Calculated properties

tantalum(III) nitride (TaN) [P-6m2] by r²SCAN -> energy of formation -1.32 eV/atom; vs experiment: TaN (phase not stated): formation enthalpy = -58.2 kcal/mol (298 K)
Na4CuO3 [Immm] by HSE06 -> energy of formation -1.06 eV/atom
CoNi3Be4 [Cmmm] by r²SCAN -> energy of formation -0.43 eV/atom
Ag5Co3F14 [R-3m] by r²SCAN -> energy of formation -1.75 eV/atom